amorphous InGaZnO4 of low density (5.24 g/cm³), defect-free, quenched sample 1 / LAK ΔSCF on r²SCAN geometries (remark: such values missed their lab check; a learned potential made the glass) / change in the average core-level separation Eb(O 1s) − Eb(In 3d) compared with the In2O3 crystal 0.09 eV / Δ(ΔBE) vs. crystalline β-Ga2O3 (mean O 1s BE minus mean Ga 2p BE) -0.22 eV / change in the average core-level separation Eb(O 1s) − Eb(Zn 2p) compared with the ZnO crystal -0.34 eV
clean molybdenum (110) surface, ordered monolayer of the phosphonic acid C6H6F9O3P (R-PO(OH)2 → RPO3H* + ½ H2, R = 1H,1H,2H,2H-perfluorohexyl), Γ = 2.86 molecules nm⁻², 1/cell / rev-vdW-DF2 (remark: this kind of calculation missed its lab check; such changes were mostly too negative) / coating-induced work function change -0.79 eV
pristine Ru(0001), reaction Ru(EtCp)(NC4H4) → C11H12NRu* + H* (by C-H scission; Ru(EtCp)(NC4H4) = (ethylcyclopentadienyl)(pyrrolyl)ruthenium) at a full inhibitor layer of (dimethylamino)trimethylsilane (bound by SiMe3(NMe2) → SiC5H14N* + ½ H2; 1.9 per nm²), lateral cell area: 1.57 nm² / r²SCAN+rVV10 (remark: the inhibitors move aside, over an unknown barrier) / qB(reacting Ru, TS) from Bader charge analysis 0.07 e / qB(reacting C, TS) from Bader charge analysis -0.22 e / qB(reacting H, TS) from Bader charge analysis -0.02 e
SiH2Cl adsorbed on Si-terminated C54-TiSi2(111) precovered with 8.8 Br per nm², 1.36 nm² cell / r²SCAN+rVV10//rev-vdW-DF2 (remark: the same calculation in rev-vdW-DF2 missed its lab check on clean surfaces; the surface itself rearranges; the layer has a lower arrangement that the search missed; the search may have missed a lower arrangement of the layer; may include a further rebuilding of the surface; the layer is metastable) / ΔEf (vs. SiH4(g), HCl(g), H2(g)) -0.56 eV / ΔE_ads relative to the clean surface (positive = weaker adsorption) 0.78 eV
glassy As2Se3, reaction As-Se + H2O → As-OH + H-Se of one molecule with one As-Se bond, minimum over the sampled bonds of this type / PBE0-D3(BJ) on r²SCAN+rVV10 geometries (remark: barely checked against measurements; a learned potential made the glass; probably about 0.2 eV too low, to judge by coupled cluster on molecules; the molecule may have easier ways to react; includes a lasting rearrangement of the glass) / reaction barrier measured from the free molecule and the empty glass 0.54 eV
2L WSe2 (3R, AbA/BcB), layers pressed together at 4 GPa, registry given from bottom to top, anions as capital letters / LDA (remark: not checked against measurements) / VBM energy with the top-side vacuum level set to zero -4.979 eV / CBM energy referenced to the top-surface vacuum level -3.978 eV
CoAl (Pm-3m), in tension along [111], other stresses relaxed / r²SCAN (remark: run without spin, though a magnetic state lies lower at the highest stress) / volume change at 30% tensile strain 16.6 % / volume change at 32.5% tensile strain 17.7 %
C (Fd-3m), Si on C's site next to interstitial H, charge -1, C3v symmetry, local vibrational mode: the 2nd highest of 2, 2-fold degenerate / HSE06 at r²SCAN's lattice / ω_harm 1930 cm⁻¹
sphalerite-type Ga0.75Sc0.25N with La occupying 2.08% of the cation sublattice, relaxed lattice parameters and positions (zero stress), one Ga35Sc12LaN48 SQS, no configurational averaging / HSE06 on r²SCAN+rVV10 geometries (remark: not checked against measurements) / energy referenced to the wurtzite polymorph 64.1 meV per formula unit
parallel bilayer of ZrS2 on H-MoTe2 midway between AbA BcA and AbA CaB stacking, site order bottom to top, uppercase = anion, coherently strained layers / rev-vdW-DF2 in Quantum ESPRESSO on VASP's geometries (remark: not checked against measurements; rough, as the gap is nearly or fully closed; sensitive to the choice of valence shells) / total energy relative to the AbA BcA stacking configuration 29.47 meV per unit cell
a free-standing (010) film of 6 cation layers cut from polar orthorhombic (Pca21) Hf0.5Zr0.5O2, polar axis c, Hf and Zr in alternate planes, with 4 H2O taken up on each face per 27 Å² cell / r²SCAN on r²SCAN+rVV10 geometries (remark: not checked against measurements) / ΔE vs. bulk m-phase (P21/c) and free H2O at 0 K -188.4 meV per cation / polymorph energy of the bulk from which the slab was cut, measured from the monoclinic (P21/c) bulk 54.6 meV per cation
loss of one O atom from adsorbed WOF4 to the surface, forming WF4* and O*, on Si-terminated WSi2(112) in the tetragonal phase / harmonic transition-state theory on optB88-vdW//rev-vdW-DF2 (remark: the same calculation in rev-vdW-DF2 missed its lab check on barriers; the surface itself rearranges; a lower path, on which other bonds change too, may exist; only an estimate, as no saddle converged) / log10 of the reverse reaction rate per site in s⁻¹ at unit coverages and 300 °C -4.3